r2SCAN predicts that a Zn atom (bonded to 4 O and 1 H; to 4 O without the defect; 1.96 Å from the defect) at interstitial H (charge -1; as H on metal; nearest metals Zn at 1.7 Å, Zn at 2.0 Å, In at 2.0 Å, In at 2.8 Å and Zn at 3.3 Å) in amorphous In-Zn-O with In:Zn = 1:2 (remark: not checked against measurements; a learned potential made the glass; it may ionize in a larger cell; usually not the lowest form at this charge; without the cell's charged background, about 0.2 eV higher per unit of positive charge; with the core hole its sign may differ) has a Zn 1s binding energy shift without final-state effects, relative to the Zn average in the defect-free film of -0.55 eV and an initial-state contribution to the Zn 1s binding energy shift, referenced to the same atom with no defect present of -0.20 eV.
rev-vdW-DF2 predicts that the formation of solid TiSi₂ from Ti(C₆H₆)₂(g), 2 SiHCl₃(g) and 20 H₂(g) with release of 12 CH₄(g) and 6 HCl(g) (remark: this method missed its lab check, putting depositions too far uphill) has a reaction energy without zero-point or thermal corrections of -9.85 eV, a ΔG_rxn (200 °C, each gas at 1 bar) of -5.12 eV, a ΔG_rxn (300 °C, each gas at 1 bar) of -4.70 eV and a ΔG_rxn (400 °C, each gas at 1 bar) of -4.23 eV.
HSE06 (partly with r2SCAN force constants) + T-matrix and Boltzmann transport predicts that Mo on Si's site in diamond cubic Si (Fd-3m) (charge -1, 1 unpaired electron, no free-carrier scattering, 1e20 defects/cm³) (remark: the same calculation in r2SCAN missed its lab check on dopants that give free carriers; leaves out scattering by the defect's spin or reorientation; from a small supercell, whose images affect the defect strongly; the force constants are rough) has a mode-averaged phonon-defect scattering rate at 1 THz with only the interatomic force constants (IFCs) perturbed of 0.14 ns⁻¹, a mode-averaged phonon-defect scattering rate at 1.5 THz with only the interatomic force constants (IFCs) perturbed of 0.68 ns⁻¹, a mode-averaged phonon-defect scattering rate at 2 THz with only the interatomic force constants (IFCs) perturbed of 2.2 ns⁻¹, a mode-averaged phonon-defect scattering rate at 3 THz with only the interatomic force constants (IFCs) perturbed of 22 ns⁻¹, a mode-averaged phonon-defect scattering rate at 4 THz with only the interatomic force constants (IFCs) perturbed of 160 ns⁻¹ and a mode-averaged phonon-defect scattering rate at 6 THz with only the interatomic force constants (IFCs) perturbed of 93 ns⁻¹.
HSE06 ΔSCF on r2SCAN+rVV10 geometries gives a surface Zr atom (bonded to 6 O, and to N of the adsorbate; 1.2 Å below the adsorbate-free surface's top heavy atom) beside the adsorbed product of the step O-Zr(C5H5)(NMe2)2* + O3 → O-Zr(C5H5)(NMe2)(NMeCH2-OOOH)* (earlier: ZrCp(NMe2)3 binds at O-H and loses NMe2 as HNMe2) on hydroxylated (1̄11) surface of monoclinic ZrO₂ with 4.5 bridging OH groups per nm² (surface coverage 0.75 nm⁻²) (remark: its lab check passed, but had no case like this; its calibration, in a metal, may not carry over; the product may have lower forms; less sure for a transition metal in a compound) a BE(Zr 3d5/2) relative to E_vac of the surface prior to adsorption (single-line experimental calibration) of 186.33 eV.
PBEsol ΔSCF on r2SCAN+rVV10 geometries gives a surface Ga atom (bonded to 3 N, and to F of the adsorbate; 0.1 Å below the adsorbate-free surface's top heavy atom) beside intact adsorbed XeF2 on bare, unpassivated (101̄0) GaN (surface coverage 1.01 nm⁻²) (remark: its lab check passed, but had no case like this; at best metastable, as a reacted form is lower) a Ga 2p3/2 BE shift from the substrate signal of 0.28 eV.
r2SCAN+rVV10 gives the reaction Ga* + 3 F* + 2 CH3CN(g) → Ga vacancy + GaF3(CH3CN)2(g) at a top Ga atom (originally bonded to 5 F) on GaF₃(011̄2) surface at its five-coordinated site (cell area 2.01 nm²) (remark: not checked against measurements) an overall reaction energy, normalised to the number of atoms removed of 3.03 eV.
LAK on r2SCAN geometries predicts that an In atom (bonded to 6 O at 2.09 to 2.33 Å) in amorphous In-Ga-O with In:Ga = 3:1 (defect-free quenched configuration #7) (remark: such values missed their lab check, which had only other elements; a learned potential made the glass; the sign means little, as η is near 1) has a C_Q(¹¹⁵In) of 184 MHz.
LDA on r2SCAN+rVV10 geometries predicts that a free-standing HfO₂ slab (parent phase: polar orthorhombic Pca21, orientation: (001), cation layers: 6) (polar c axis, 1 H₂O adsorbed on each surface per 26 Å² cell, surfaces labeled by the as-cut polarization) (remark: the same calculation in r2SCAN+rVV10 missed its lab check; the film left that phase as it relaxed, and what it became depends on the search; rough, as the bare film leaves this phase) has a ΔE_ads per H₂O vs. the bare slab (exothermic if negative) of -2.285 eV.
PBEsol predicts that the band of the C-C stretch of CH3 bonded to C (mixed with the N-C stretch of CH2 bonded to C and N; the lower in wavenumber of 2 such; one mode per cell) at the reacting site before the step O-H* + (O)2Hf(NEtMe)2* → (O)3Hf(NEtMe)* + HNEtMe (earlier: Hf(NEtMe)4 binds at O-H and loses NEtMe as HNEtMe, then the grafted group loses NEtMe as HNEtMe to another O-H) on amorphous SiO₂ with 4.1 OH/nm² (simulation cell of 1.5 nm²) (remark: one small patch, and a learned potential made the glass) has an average interatomic distance in the bonds that stretch of 1.522 Å.
r2SCAN gives an O atom (bonded to 1 Ga and 3 Zn; 2.52 Å from the defect) at an O vacancy holding one H (charge -1; as H on metal; the missing O was bonded to 1 Ga and 3 Zn; nearest metals Zn at 1.7 Å, Ga at 1.7 Å, Zn at 1.8 Å, Zn at 2.1 Å and Zn at 3.7 Å) in amorphous Ga-Zn-O with Ga:Zn = 1:1 (remark: not checked against measurements; a learned potential made the glass; it may ionize in a larger cell; metals trap two of the electrons; without the cell's charged background, about 0.2 eV higher per unit of positive charge; with the core hole its sign may differ) an O 1s binding energy shift without final-state effects, relative to the O average in the defect-free film of 0.09 eV and an initial-state contribution to the O 1s binding energy shift, referenced to the same atom with no defect present of 0.00 eV.
rev-vdW-DF2 predicts that the reaction Al(N(CH3)2)2F* → Al(N(CH3)2)F* + N(CH3)2* on Al-terminated D023-ZrAl3(110) (remark: this method puts whole depositions too far uphill) has a ΔEr (each adsorbed species calculated separately) of -0.12 eV.
RPBE//rev-vdW-DF2 predicts that bond scission in MoN(PF₃)₃* to give MoN(PF₃)₂* and PF₃* on a β-Mo₂N(001) slab terminated by Mo and N atoms (remark: this method puts whole depositions too far uphill; the program warned about an electronic state) has a ΔEr (each adsorbed species calculated separately) of 0.16 eV.
rev-vdW-DF2 predicts that the reaction HCOOH* → HCO* + OH* on Rh(211) precovered with 2.8 CH2CHCH2 per nm² (1.07 nm² cell) (remark: this method missed its lab check on clean surfaces' barriers; the layer rearranges into a higher form than its reference, and a lower one may exist; any barrier to entering the layer is left out) has an ETS relative to the gas-phase reactant of -0.05 eV.
ωB97M-V/SMD//B3LYP-D4 with no outer waters gives the aqueous conversion of [MoO(C2H4NO2)(OH)2(H2O)] (distorted octahedral, doublet, ligand bound by 1 amine N and 1 carboxyl O) to [MoO(C2H4NO2)(OH)2] (square pyramidal, doublet, ligand bound by 1 amine N and 1 carboxyl O) (balanced by liquid water; ligand, in any protonation state: glycinate) (remark: not checked against measurements) a Gibbs energy change under standard-state conditions at 25 °C of -13.3 kJ/mol.
harmonic transition-state theory on r2SCAN+rVV10//rev-vdW-DF2 predicts that the reaction IrCl(CO)3* → IrCl(CO)2* + CO* on Si-terminated IrSi(011) (axes b < a < c) precovered with 7.6 CH3 per nm² (A = 1.57 nm²) (remark: the same calculation in rev-vdW-DF2 missed its lab check on clean surfaces' barriers; an adsorbed state may be short-lived; the layer rearranges into a higher form than its reference, and a lower one may exist; may be too fast, as any rise to the separated fragments isn't counted) has a log10 of the forward rate coefficient in s⁻¹ at 200 °C of 5.3, a log10 of the forward rate coefficient in s⁻¹ at 300 °C of 6.1 and a log10 of the forward rate coefficient in s⁻¹ at 400 °C of 6.7.
PBEsol gives antipolar orthorhombic Pbca Hf₀.₇₅Zr₀.₂₅O₂ with a titanium cation fraction of 3.12% (no applied stress, one SQS realization with cell contents Hf₂₃Zr₈TiO₆₄) (remark: not checked against measurements) a total energy relative to the ferroelectric orthorhombic phase (Pca21) of -14.9 meV per formula unit.
HSE06 on r2SCAN geometries predicts that diamond (Fd-3m) with Sb on 0.781% of the C sites (1.4×10²¹ cm⁻³) (periodic array of neutral dopants, at the undoped r2SCAN lattice, no spin-orbit coupling) (remark: this method missed its lab check) has a calculated host band gap change from the same number of free electrons alone (jellium countercharge, no dopant atoms) of -0.038 eV, a Drude effective mass of the pure host with as many conduction electrons on a homogeneous positive background of 0.399 m0 and a Drude plasma frequency of the pristine host with the same electron concentration and a uniform compensating background of 2.19 eV.
ωB97M-V//ωB97X-D3(BJ) predicts that a gas-phase AlF₃ + GeH₂ → Al(GeH₂F)F₂ insertion intermediate (in the singlet state, with the new bonds and those yet to be cleaved) (remark: not checked against measurements) has a H − H(separated reactants) at 298 K of -113.6 kJ/mol.
RPBE//r2SCAN+rVV10 predicts that the reaction Al(dmae)3* → Al vacancy + Al(dmae)3(g) (dmae = 2-dimethylaminoethoxide) at a top Al atom (originally bonded to 5 F) on fivefold-coordinated site on the α-AlF₃ (011̄2) surface (cell area 1.92 nm²) (remark: not checked against measurements; a state may be metastable; crowded by its periodic images) has an energy required for desorption of the etch product of 0.59 eV.
LAK on r2SCAN geometries predicts that an H atom (of a hydroxyl; nearest O at 0.967 and 2.42 Å; its O has Ga at 2.01 Å (which has 5 O), Ga at 2.11 Å (5 O), Zn at 2.19 Å (4 O)) at interstitial H (charge -1; as a hydroxyl; nearest metals Ga at 2.5 Å, Zn at 2.6 Å, Ga at 2.7 Å, Zn at 2.8 Å and Ga at 3.0 Å) in amorphous Ga-Zn-O with Ga:Zn = 5:1 (remark: such values missed their lab check, which had only other elements; a learned potential made the glass; metals trap two of the electrons) has a ²H NMR quadrupolar coupling parameter C_Q of 0.296 MHz and an electric field gradient asymmetry parameter of 0.01.
r2SCAN+rVV10 on rescaled r2SCAN geometries predicts that an interstitial P atom in TaC (Fm3̄m) (kick-out geometry (lowest energy), P in the C site with the ejected C nearby, 1 C neighbours of P, host C moved off lattice positions, P2(g) reference) (remark: not checked against measurements; the small cell strains the interstitial, raising its energy) has a solution energy E_sol excluding zero-point energy of 6.06 eV and a zero-point-corrected dissolution energy (zero-point term from r²SCAN) of 6.11 eV.
PBEsol on r2SCAN geometries predicts that Y diffusing by the vacancy mechanism in TiB₂ (P6/mmm) (substitutional on the Ti site, paired with a Ti vacancy, chemical potentials limited by the elemental phases or spontaneous vacancy formation, competing compounds neglected) (remark: the same calculation in r2SCAN missed its lab check; may not be converged with the cell's size; diffusion in real samples may be far faster) has an activation energy of diffusion with equilibrium vacancies, Ti-rich of 11.69 eV and an activation energy of diffusion with equilibrium vacancies, B-rich of 8.30 eV.
HSE06 ΔSCF on r2SCAN+rVV10 geometries gives an N atom (in C9H17N2Zr; bonded to 2 C and Zr, and to Ge of the surface) of the adsorbed product of the step ZrCp(NMe2)3 → Zr(C5H5)(NMe2)2* + NMe2* on bare Ge(100) p(2×2) surface with tilted dimers (surface coverage 0.78 nm⁻²) (remark: its lab check passed, but had no case like this; the product may have lower forms) a BE(N 1s) relative to E_vac of the surface prior to adsorption (single-line experimental calibration) of 403.81 eV.
HSE06 on r2SCAN+rVV10 geometries predicts that polar orthorhombic (Pca21) HfO₂ with La on 6.25% of the cation sites and compensating vacancies on 1.56% of the O sites (film orientation (001), biaxial strain -3%, one Hf₃₀La₂O₆₃ SQS, switching path: uniform, via Pbcm, oxygen through the cation planes) (remark: not checked against measurements) has an activation barrier for ferroelectric switching of 130.9 meV per formula unit.
transition-state theory on rev-vdW-DF2//r2SCAN+rVV10 gives the etch step (*NH)2(*O)SiF + HF(g) → (*NH)2SiF2 + *OH (HF breaking the Si-O back bond) on amorphous Si2N2O with 1.7 NH2, 3.4 OH and 3.4 NH per nm² (at the Si that starts bonded to F at 1.59, O at 1.64, N at 1.69 and N at 1.71 Å, whose 1.64 Å bond breaks, 1.18 nm² cell) (remark: r2SCAN+rVV10 missed its lab check on barriers; a higher saddle may lie on the way; its edge-sharing tetrahedra may be unusually reactive; one patch of a glass that a learned potential made; one site of one small amorphous model; the surface is metastable, as it has a lower form) a base-10 logarithm of the first-order rate constant in s⁻¹ for reaction of the adsorbed reactant at 25 °C of -17.3, a base-10 logarithm of the first-order rate constant in s⁻¹ for reaction of the adsorbed reactant at 250 °C of -4.3 and a base-10 logarithm of the first-order rate constant in s⁻¹ for reaction of the adsorbed reactant at 600 °C of 2.6.
harmonic transition-state theory on RPBE//rev-vdW-DF2 gives the reaction CpH* → (Cp)* + H* on Ni-terminated δ-Ni2Si(100) (axes b < a < c) precovered with 15.3 Si per nm² (1.05 nm² cell) (remark: the surface itself rearranges) a log10 of the reverse rate constant in s⁻¹ at 300 °C, per site at unit coverages of 7.8.
rev-vdW-DF2//r2SCAN+rVV10 predicts that the reaction O-H* + InMe2(dmp) → O-InMe2* + NMe2Pr (first ligand exchange; dmp = 3-dimethylaminopropyl) on hydroxylated bixbyite In₂O₃(111), OH_br density = 3.4 nm⁻² (br = bridging) (surface supercell of 1.78 nm²) (remark: not checked against measurements; a bond of the adsorbed molecule has already changed) has a pre-reaction adsorption energy, negative when bound of -0.90 eV.
r2SCAN+rVV10 gives cation-codoped polar orthorhombic HfO₂ containing Y (6.25% of cation sites) and Ta (6.25% of cation sites) (film constrained in plane to the (001) net of the polar phase, biaxially strained by +2%, own lowest-energy orientation, alloy modeled by one Hf₂₈Y₂Ta₂O₆₄ SQS) an average Bader charge of Y of 2.25 e, an average Bader charge of Hf of 2.73 e, an average Bader charge of Ta of 3.04 e and an average Bader charge of O of -1.36 e.
RPBE on r2SCAN geometries gives Zr on Nb's site in Nb2N (P-31m) (remark: not checked against measurements) a defect formation energy of dissolved Zr, chemical potentials fixed by bulk Zr and bulk Nb of -0.51 eV.
r2SCAN molecular dynamics predicts that a knocked-on nitrogen atom in BN (hexagonal BN structure, atom with 3 B neighbours, 192 atoms at 0 K, lattice from r2SCAN+rVV10, recoil direction [1 -0.27 -0.73 -0.74] (64° from a bond), passing 0.7 Å from the B atom 4.0 Å along the path, one run with a 29.7 eV recoil) has an E_kin of the PKA at 26.34 fs of 1.50 eV, an E_kin of the PKA at 40.08 fs of 2.01 eV, an E_kin of the PKA at 58.44 fs of 0.37 eV, an E_kin of the PKA at 87.14 fs of 0.05 eV, an E_kin of the PKA at 130.48 fs of 0.02 eV and an E_kin of the PKA at 195.22 fs of 0.13 eV.
HSE06 on r2SCAN geometries gives the Al vacancy at the Al-core 30° Shockley partial in AlAs (F4̄3m) (Burgers vector 1/6⟨112⟩, line along ⟨110⟩, glide plane (111), core structure: glide set, with its core atoms paired along the line, one defect per 16.1 Å of line) (remark: the same calculation in r2SCAN missed its lab check in Si; the core shifts or is rebuilt, so it depends on the defects' spacing; includes the potential of a charged line, which depends on the cell) a binding energy to the dislocation (positive = attractive) at a Fermi level 0.86 eV above the VBM of 3.32 eV and a binding energy to the dislocation (positive = attractive) at a Fermi level 1.83 eV above the VBM of 1.15 eV.
HISS gives an N vacancy with added F near the interface of pseudomorphic Al0.25Ga0.75N on GaN(0001) (1.6 Å into the Al0.25Ga0.75N from interface 2, the N face, (000-1), of GaN against Al0.25Ga0.75N) (remark: one site in one model; a metastable level in HSE06; the same calculation in HSE06 missed its lab check) a (+2/+1) charge transition level above the VBM of GaN of 3.25 eV and a (+1/0) charge transition level above the VBM of GaN of 2.77 eV.